First-principles data

Q: What does rVV10 give for Li2UBr6 (P-31c) (remark: not the ground state)?
A: The total magnetic moment per atom is 0.2 μ_B/atom.